Compound	Symmetry	System	Method	Work function [eV]
h-AsRuZr(10$\bar{1}$0) surface	-	terminated by a half-occupied layer of Ru, with AsRuZr beneath	DFT-r2SCAN	4.29
Al$_9$Ni$_3$Y(0001) surface	R32, No. 155	Y$_2$Al$_3$-terminated, with 3 Al beneath	DFT-r2SCAN	4.02
Ba2TiAs3	Cmcm	(100) surface, ending in BaAs over TiAs	r2SCAN+rVV10	2.13
YFeCoB2	I-4m2	(103) surface, ending in Co over YB2	DFT-r2SCAN	3.99